(110) silicon with a nitrided SiO₂ dielectric, Si atom (bonded to 3 Si at 2.32 to 2.35 Å; 0.0 Å from the defect's centre; 0.8 Å into the Si from the interface) at a Si dangling bond (backed by three Si, a centre of the Pb family) (charge 0; spin moment 1 μB; 0.8 Å into the Si from the interface) in a stack | HSE06 (remark: one small model of the interface) | ground-state IAO charge of Si -0.10 e